Relaxed structures from a DFT study of RuHF4 adsorbed on Al/Ru-terminated RuAl(110)

They can include metastable forms and reference structures, such as a clean host or a free molecule. Learned potentials proposed many of the starting structures, and made any amorphous part.

A slab (Al32F4HRu33), relaxed in rev-vdW-DF2 with the first 32 atoms held:
70
Lattice="10.3674 0 0 -3.4558 9.7744 0 0 0 22.5" pbc="T T F"
Ru 0.864 1.222 6
Al 3.456 1.222 6
Ru 6.048 1.222 6
Al 8.639 1.222 6
Al 0 3.665 6
Ru 2.592 3.665 6
Al 5.184 3.665 6
Ru 7.776 3.665 6
Ru -0.864 6.109 6
Al 1.728 6.109 6
Ru 4.32 6.109 6
Al 6.912 6.109 6
Al -1.728 8.553 6
Ru 0.864 8.553 6
Al 3.456 8.553 6
Ru 6.048 8.553 6
Al 0 0 8.116
Ru 2.592 0 8.116
Al 5.184 0 8.116
Ru 7.776 0 8.116
Ru -0.864 2.444 8.116
Al 1.728 2.444 8.116
Ru 4.32 2.444 8.116
Al 6.912 2.444 8.116
Al -1.728 4.887 8.116
Ru 0.864 4.887 8.116
Al 3.456 4.887 8.116
Ru 6.048 4.887 8.116
Ru -2.592 7.331 8.116
Al 0 7.331 8.116
Ru 2.592 7.331 8.116
Al 5.184 7.331 8.116
Ru 0.861 1.215 10.204
Al 3.452 1.223 10.194
Ru 6.041 1.231 10.206
Al 8.634 1.217 10.224
Al -0.014 3.648 10.186
Al 5.17 3.672 10.189
Ru 7.768 3.662 10.204
Al 1.726 6.108 10.218
Al 6.911 6.108 10.194
Al -1.72 8.543 10.189
Al 3.479 8.588 10.152
Ru 6.056 8.551 10.206
Ru 2.573 3.697 10.263
Ru -0.83 6.104 10.263
Ru 4.288 6.114 10.265
Ru 0.876 8.526 10.265
Ru 2.536 0.015 12.267
Al 5.14 0.023 12.337
Al 1.751 2.419 12.33
Ru 4.357 2.429 12.27
Ru -0.859 2.454 12.281
Ru 6.077 4.842 12.267
Al 8.605 4.904 12.33
Al 5.216 7.3 12.337
Ru 2.644 7.408 12.32
Ru 7.747 7.364 12.269
Ru 4.285 9.729 12.298
Al 10.313 0.02 12.353
Al 6.945 2.401 12.353
Ru 0.819 4.827 12.372
Al 3.501 4.85 12.518
Al -0.054 7.363 12.518
H 2.793 7.626 14.124
F 3.463 4.972 14.339
Ru 1.805 6.222 14.298
F 0.073 7.369 14.339
F 0.61 4.529 14.47
F 1.924 6.391 16.184

A slab (Al32F4HRu33), relaxed in rev-vdW-DF2 with the first 32 atoms held:
70
Lattice="10.3674 0 0 -3.4558 9.7744 0 0 0 22.5" pbc="T T F"
Ru 0.864 1.222 6
Al 3.456 1.222 6
Ru 6.048 1.222 6
Al 8.639 1.222 6
Al 0 3.665 6
Ru 2.592 3.665 6
Al 5.184 3.665 6
Ru 7.776 3.665 6
Ru -0.864 6.109 6
Al 1.728 6.109 6
Ru 4.32 6.109 6
Al 6.912 6.109 6
Al -1.728 8.553 6
Ru 0.864 8.553 6
Al 3.456 8.553 6
Ru 6.048 8.553 6
Al 0 0 8.116
Ru 2.592 0 8.116
Al 5.184 0 8.116
Ru 7.776 0 8.116
Ru -0.864 2.444 8.116
Al 1.728 2.444 8.116
Ru 4.32 2.444 8.116
Al 6.912 2.444 8.116
Al -1.728 4.887 8.116
Ru 0.864 4.887 8.116
Al 3.456 4.887 8.116
Ru 6.048 4.887 8.116
Ru -2.592 7.331 8.116
Al 0 7.331 8.116
Ru 2.592 7.331 8.116
Al 5.184 7.331 8.116
Al 8.561 1.116 10.085
Al 0.065 3.762 10.127
Al 3.442 1.22 10.181
Ru 6.029 1.241 10.233
Ru 2.604 3.652 10.234
Al 5.199 3.676 10.189
Ru -0.886 6.12 10.234
Al 1.731 6.121 10.202
Ru 4.315 6.115 10.203
Al 6.908 6.099 10.181
Al 3.445 8.544 10.207
Ru 6.066 8.545 10.232
Al -1.729 8.575 10.188
Ru 0.865 8.555 10.203
Ru 0.81 1.269 10.408
Ru 7.832 3.635 10.408
Ru 9.442 2.371 12.002
Ru 7.766 -0.001 12.239
Ru 2.607 0.021 12.265
Ru 4.314 2.442 12.263
Ru 0.875 4.916 12.253
Al 3.478 4.9 12.336
Ru 6.051 4.916 12.266
Ru 2.582 7.327 12.303
Al 5.164 7.339 12.346
Ru 7.765 7.333 12.263
Al -0.006 7.364 12.336
Al 1.731 9.766 12.346
Al 6.825 2.446 12.595
Al 1.793 2.5 12.606
Al -1.709 4.976 12.609
Al 6.93 9.702 12.593
F 10.167 0.552 14.289
F 7.487 2.442 14.291
Ru -0.74 2.633 14.372
F 1.316 2.792 14.398
F -1.277 4.623 14.4
H 9.143 1.943 15.725
